r2SCAN gives orthorhombic Th₆FeGe₃ [Immm] a ΔEf of -0.48 eV atom⁻¹.